Q: What does HSE06 give for the Si-Zn pair (Si_Al–Zn_Al) in 2H-aluminum nitride (charge +1, spin 1/2, about C1 symmetry, nucleus: Al with 4 N at 1.86 to 1.92 Å, 1.9 Å from the atom with the most spin) (remark: the isotropic part lacks core polarization)?
A: The ²⁷Al principal hyperfine constant Aii (smallest in magnitude) is -23.3 MHz, the ²⁷Al principal hyperfine constant Aii (middle in magnitude) is -26.6 MHz and the largest-magnitude principal value of the ²⁷Al hyperfine tensor is -27.3 MHz.